Calculated properties

| formula | space group | system | theory | remark | result | experiment |
|---|---|---|---|---|---|---|
| Al2 Hg1 P4 Sn1 | I-4 | temperature: 300, grain: 50 | hybrid DFT (HSE06) | - | κph at 300 K along the most thermally conductive direction, from the BTE at the HSE06 level 9.80 W/(m K); Tr(κL)/3 of the isotope-pure crystal at 300 K from the phonon Boltzmann equation with HSE06 9.78 W/(m K); fraction of the scattering of heat-carrying phonons arising from four-phonon (4ph) processes in an HSE06 Boltzmann transport calculation at 300 K 15.7 %; mean free path above which phonons carry half of the heat at 300 K (Boltzmann transport, HSE06) 508.7 nm; aa component of the lattice thermal conductivity tensor at 300 K (phonon Boltzmann equation, DFT-HSE06) 9.80 W/(m K); κ_lat along the b axis at 300 K from the phonon Boltzmann equation in HSE06 9.80 W/(m K) | - |
| Y2O3 | R-3 | temperature: 300 | hybrid DFT (HSE06) | - | κph at 300 K along the most thermally conductive direction, from the BTE at the HSE06 level 11.10 W/(m K); Tr(κL)/3 of the isotope-pure crystal at 300 K from the phonon Boltzmann equation with HSE06 10.92 W/(m K); fraction of the scattering of heat-carrying phonons arising from four-phonon (4ph) processes in an HSE06 Boltzmann transport calculation at 300 K 2.0 %; mean free path above which phonons carry half of the heat at 300 K (Boltzmann transport, HSE06) 80.4 nm; aa component of the lattice thermal conductivity tensor at 300 K (phonon Boltzmann equation, DFT-HSE06) 11.10 W/(m K); κ_lat along the b axis at 300 K from the phonon Boltzmann equation in HSE06 11.10 W/(m K) | Y2O3 (bixbyite, Ia-3): thermal conductivity 13.6 W/(m K) (303 K, undoped) |
| AuSbS2 | C2/c | temperature: 300 | hybrid DFT (HSE06) | - | κph at 300 K along the most thermally conductive direction, from the BTE at the HSE06 level 1.07 W/(m K); Tr(κL)/3 of the isotope-pure crystal at 300 K from the phonon Boltzmann equation with HSE06 0.66 W/(m K); fraction of the scattering of heat-carrying phonons arising from four-phonon (4ph) processes in an HSE06 Boltzmann transport calculation at 300 K 18.0 %; mean free path above which phonons carry half of the heat at 300 K (Boltzmann transport, HSE06) 8.5 nm; aa component of the lattice thermal conductivity tensor at 300 K (phonon Boltzmann equation, DFT-HSE06) 0.78 W/(m K); κ_lat along the b axis at 300 K from the phonon Boltzmann equation in HSE06 0.49 W/(m K) | - |
| Hf1 N6 Re2 W1 | Amm2 | temperature: 300 | hybrid DFT (HSE06) | k-mesh untested | κph at 300 K along the most thermally conductive direction, from the BTE at the HSE06 level 66.74 W/(m K); Tr(κL)/3 of the isotope-pure crystal at 300 K from the phonon Boltzmann equation with HSE06 55.64 W/(m K); aa component of the lattice thermal conductivity tensor at 300 K (phonon Boltzmann equation, DFT-HSE06) 25.21 W/(m K); κ_lat along the b axis at 300 K from the phonon Boltzmann equation in HSE06 66.74 W/(m K); lattice thermal conductivity along the c axis at 300 K (BTE, HSE06) 66.00 W/(m K) | - |
| Ca1 Mg3 O12 Ti4 | R3 | temperature: 300 | hybrid DFT (HSE06) | - | κph at 300 K along the most thermally conductive direction, from the BTE at the HSE06 level 6.65 W/(m K); Tr(κL)/3 of the isotope-pure crystal at 300 K from the phonon Boltzmann equation with HSE06 6.42 W/(m K); fraction of the scattering of heat-carrying phonons arising from four-phonon (4ph) processes in an HSE06 Boltzmann transport calculation at 300 K 4.5 %; mean free path above which phonons carry half of the heat at 300 K (Boltzmann transport, HSE06) 49.3 nm; aa component of the lattice thermal conductivity tensor at 300 K (phonon Boltzmann equation, DFT-HSE06) 6.65 W/(m K); κ_lat along the b axis at 300 K from the phonon Boltzmann equation in HSE06 6.65 W/(m K) | - |
| Be2 Cu1 O3 | P42/mmc | temperature: 300 | hybrid DFT (HSE06) | without scattering by spins | κph at 300 K along the most thermally conductive direction, from the BTE at the HSE06 level 98.01 W/(m K); Tr(κL)/3 of the isotope-pure crystal at 300 K from the phonon Boltzmann equation with HSE06 80.67 W/(m K); aa component of the lattice thermal conductivity tensor at 300 K (phonon Boltzmann equation, DFT-HSE06) 98.01 W/(m K); κ_lat along the b axis at 300 K from the phonon Boltzmann equation in HSE06 98.01 W/(m K); lattice thermal conductivity along the c axis at 300 K (BTE, HSE06) 34.00 W/(m K) | - |
| Al2 C1 S1 | R-3m | temperature: 300 | HSE06+D3 | - | κph at 300 K along the most thermally conductive direction, from the BTE at the HSE06 level 106.36 W/(m K); Tr(κL)/3 of the isotope-pure crystal at 300 K from the phonon Boltzmann equation with HSE06 74.02 W/(m K); fraction of the scattering of heat-carrying phonons arising from four-phonon (4ph) processes in an HSE06 Boltzmann transport calculation at 300 K 4.4 %; mean free path above which phonons carry half of the heat at 300 K (Boltzmann transport, HSE06) 270.0 nm; aa component of the lattice thermal conductivity tensor at 300 K (phonon Boltzmann equation, DFT-HSE06) 106.36 W/(m K); κ_lat along the b axis at 300 K from the phonon Boltzmann equation in HSE06 106.36 W/(m K) | - |
| ZnCo2O4 | Fd-3m | temperature: 300 | hybrid DFT (HSE06) | - | κph at 300 K along the most thermally conductive direction, from the BTE at the HSE06 level 64.51 W/(m K); Tr(κL)/3 of the isotope-pure crystal at 300 K from the phonon Boltzmann equation with HSE06 67.46 W/(m K); fraction of the scattering of heat-carrying phonons arising from four-phonon (4ph) processes in an HSE06 Boltzmann transport calculation at 300 K 3.6 %; mean free path above which phonons carry half of the heat at 300 K (Boltzmann transport, HSE06) 234.1 nm; aa component of the lattice thermal conductivity tensor at 300 K (phonon Boltzmann equation, DFT-HSE06) 64.51 W/(m K); κ_lat along the b axis at 300 K from the phonon Boltzmann equation in HSE06 64.51 W/(m K) | - |
| AlWO4 | C2/m | temperature: 300 | hybrid DFT (HSE06) | - | κph at 300 K along the most thermally conductive direction, from the BTE at the HSE06 level 44.79 W/(m K); Tr(κL)/3 of the isotope-pure crystal at 300 K from the phonon Boltzmann equation with HSE06 32.15 W/(m K); fraction of the scattering of heat-carrying phonons arising from four-phonon (4ph) processes in an HSE06 Boltzmann transport calculation at 300 K 3.0 %; mean free path above which phonons carry half of the heat at 300 K (Boltzmann transport, HSE06) 69.6 nm; aa component of the lattice thermal conductivity tensor at 300 K (phonon Boltzmann equation, DFT-HSE06) 24.29 W/(m K); κ_lat along the b axis at 300 K from the phonon Boltzmann equation in HSE06 44.79 W/(m K) | - |
| Al2O3 (alumina) | R3m | temperature: 300, grain: 20 | hybrid DFT (HSE06) | - | κph at 300 K along the most thermally conductive direction, from the BTE at the HSE06 level 17.39 W/(m K); Tr(κL)/3 of the isotope-pure crystal at 300 K from the phonon Boltzmann equation with HSE06 16.92 W/(m K); fraction of the scattering of heat-carrying phonons arising from four-phonon (4ph) processes in an HSE06 Boltzmann transport calculation at 300 K 5.5 %; mean free path above which phonons carry half of the heat at 300 K (Boltzmann transport, HSE06) 16.3 nm; aa component of the lattice thermal conductivity tensor at 300 K (phonon Boltzmann equation, DFT-HSE06) 16.67 W/(m K); κ_lat along the b axis at 300 K from the phonon Boltzmann equation in HSE06 16.67 W/(m K) | Al2O3 (corundum, R-3c): thermal conductivity 0.3 W/(cm K), or 30 W/(m K) (in the basal plane, 298 K) |
| B4 La1 W1 | Pbam | temperature: 300 | hybrid DFT (HSE06) | - | κph at 300 K along the most thermally conductive direction, from the BTE at the HSE06 level 54.18 W/(m K); Tr(κL)/3 of the isotope-pure crystal at 300 K from the phonon Boltzmann equation with HSE06 38.05 W/(m K); fraction of the scattering of heat-carrying phonons arising from four-phonon (4ph) processes in an HSE06 Boltzmann transport calculation at 300 K 1.9 %; mean free path above which phonons carry half of the heat at 300 K (Boltzmann transport, HSE06) 233.6 nm; aa component of the lattice thermal conductivity tensor at 300 K (phonon Boltzmann equation, DFT-HSE06) 30.09 W/(m K); κ_lat along the b axis at 300 K from the phonon Boltzmann equation in HSE06 25.25 W/(m K) | - |
| In2 O9 Sc4 | P-3c1 | - | hybrid DFT (HSE06) | - | κph at 300 K along the most thermally conductive direction, from the BTE at the HSE06 level 9.70 W/(m K) | - |
| Mg6 O8 Ti1 | Fm-3m | - | hybrid DFT (HSE06) | - | κph at 300 K along the most thermally conductive direction, from the BTE at the HSE06 level 11.57 W/(m K); increase in lattice thermal conductivity on isotopic purification at 300 K (HSE06) 2.2 % | - |
| C1 F2 Y2 | P-3m1 | temperature: 300 | hybrid DFT (HSE06) | - | κph at 300 K along the most thermally conductive direction, from the BTE at the HSE06 level 8.00 W/(m K); Tr(κL)/3 of the isotope-pure crystal at 300 K from the phonon Boltzmann equation with HSE06 6.70 W/(m K); fraction of the scattering of heat-carrying phonons arising from four-phonon (4ph) processes in an HSE06 Boltzmann transport calculation at 300 K 8.8 %; mean free path above which phonons carry half of the heat at 300 K (Boltzmann transport, HSE06) 15.4 nm; aa component of the lattice thermal conductivity tensor at 300 K (phonon Boltzmann equation, DFT-HSE06) 8.00 W/(m K); κ_lat along the b axis at 300 K from the phonon Boltzmann equation in HSE06 8.00 W/(m K) | - |
| Be1 Ge1 N2 | P-4m2 | temperature: 300 | hybrid DFT (HSE06) | - | κph at 300 K along the most thermally conductive direction, from the BTE at the HSE06 level 146.91 W/(m K); Tr(κL)/3 of the isotope-pure crystal at 300 K from the phonon Boltzmann equation with HSE06 168.84 W/(m K); fraction of the scattering of heat-carrying phonons arising from four-phonon (4ph) processes in an HSE06 Boltzmann transport calculation at 300 K 1.0 %; mean free path above which phonons carry half of the heat at 300 K (Boltzmann transport, HSE06) 143.9 nm; aa component of the lattice thermal conductivity tensor at 300 K (phonon Boltzmann equation, DFT-HSE06) 146.91 W/(m K); κ_lat along the b axis at 300 K from the phonon Boltzmann equation in HSE06 146.91 W/(m K) | - |
| beta-calcium tetraborate | - | temperature: 300 | hybrid DFT (HSE06) | - | κph at 300 K along the most thermally conductive direction, from the BTE at the HSE06 level 9.90 W/(m K); Tr(κL)/3 of the isotope-pure crystal at 300 K from the phonon Boltzmann equation with HSE06 8.78 W/(m K); fraction of the scattering of heat-carrying phonons arising from four-phonon (4ph) processes in an HSE06 Boltzmann transport calculation at 300 K 8.0 %; mean free path above which phonons carry half of the heat at 300 K (Boltzmann transport, HSE06) 10.0 nm; aa component of the lattice thermal conductivity tensor at 300 K (phonon Boltzmann equation, DFT-HSE06) 5.82 W/(m K); κ_lat along the b axis at 300 K from the phonon Boltzmann equation in HSE06 9.83 W/(m K) | - |
| manganochromite (manganese chromite) | - | temperature: 300, grain: 20 | hybrid DFT (HSE06) | without scattering by spins | κph at 300 K along the most thermally conductive direction, from the BTE at the HSE06 level 37.05 W/(m K); Tr(κL)/3 of the isotope-pure crystal at 300 K from the phonon Boltzmann equation with HSE06 37.42 W/(m K); aa component of the lattice thermal conductivity tensor at 300 K (phonon Boltzmann equation, DFT-HSE06) 37.05 W/(m K); κ_lat along the b axis at 300 K from the phonon Boltzmann equation in HSE06 37.05 W/(m K); lattice thermal conductivity along the c axis at 300 K (BTE, HSE06) 37.05 W/(m K) | - |
| GaAlN2 | P3m1 | temperature: 300 | hybrid DFT (HSE06) | - | κph at 300 K along the most thermally conductive direction, from the BTE at the HSE06 level 213.37 W/(m K); Tr(κL)/3 of the isotope-pure crystal at 300 K from the phonon Boltzmann equation with HSE06 200.84 W/(m K); fraction of the scattering of heat-carrying phonons arising from four-phonon (4ph) processes in an HSE06 Boltzmann transport calculation at 300 K 3.0 %; mean free path above which phonons carry half of the heat at 300 K (Boltzmann transport, HSE06) 524.3 nm; aa component of the lattice thermal conductivity tensor at 300 K (phonon Boltzmann equation, DFT-HSE06) 213.37 W/(m K); κ_lat along the b axis at 300 K from the phonon Boltzmann equation in HSE06 213.37 W/(m K) | - |
| double perovskite Sr2CaWO6 | P21/c | - | hybrid DFT (HSE06) | - | κph at 300 K along the most thermally conductive direction, from the BTE at the HSE06 level 2.81 W/(m K) | - |
| B4As3P | I-42m | - | hybrid DFT (HSE06) | - | κph at 300 K along the most thermally conductive direction, from the BTE at the HSE06 level 361.70 W/(m K) | - |
| Na2BaGa2O2N2 | P42/m | temperature: 300 | hybrid DFT (HSE06) | - | κph at 300 K along the most thermally conductive direction, from the BTE at the HSE06 level 9.95 W/(m K); Tr(κL)/3 of the isotope-pure crystal at 300 K from the phonon Boltzmann equation with HSE06 5.77 W/(m K); fraction of the scattering of heat-carrying phonons arising from four-phonon (4ph) processes in an HSE06 Boltzmann transport calculation at 300 K 7.0 %; mean free path above which phonons carry half of the heat at 300 K (Boltzmann transport, HSE06) 26.9 nm; aa component of the lattice thermal conductivity tensor at 300 K (phonon Boltzmann equation, DFT-HSE06) 3.62 W/(m K); κ_lat along the b axis at 300 K from the phonon Boltzmann equation in HSE06 3.62 W/(m K) | - |
| C6 Ca1 K6 N12 Na1 Sc1 | P2/m | - | hybrid DFT (HSE06) | - | κph at 300 K along the most thermally conductive direction, from the BTE at the HSE06 level 1.36 W/(m K) | - |
| ordered In0.25Ga1.75O3 | P-1 | - | hybrid DFT (HSE06) | - | κph at 300 K along the most thermally conductive direction, from the BTE at the HSE06 level 13.05 W/(m K) | - |
| Nb1 O6 Ta2 Y1 | Cmcm | temperature: 300 | hybrid DFT (HSE06) | - | κph at 300 K along the most thermally conductive direction, from the BTE at the HSE06 level 29.51 W/(m K); Tr(κL)/3 of the isotope-pure crystal at 300 K from the phonon Boltzmann equation with HSE06 22.81 W/(m K); fraction of the scattering of heat-carrying phonons arising from four-phonon (4ph) processes in an HSE06 Boltzmann transport calculation at 300 K 3.5 %; mean free path above which phonons carry half of the heat at 300 K (Boltzmann transport, HSE06) 77.3 nm; aa component of the lattice thermal conductivity tensor at 300 K (phonon Boltzmann equation, DFT-HSE06) 29.28 W/(m K); κ_lat along the b axis at 300 K from the phonon Boltzmann equation in HSE06 29.51 W/(m K) | - |